Calculated properties

According to DFT-PBE, cubic ordered PbTe0.25S0.75 [Pm-3m, No. 221] (remark: doubtful: the cell and its end members may not have kept one structure) has an enthalpy of mixing ΔH_mix from the Fm-3m end members PbTe and PbS of 70.14 meV per atom.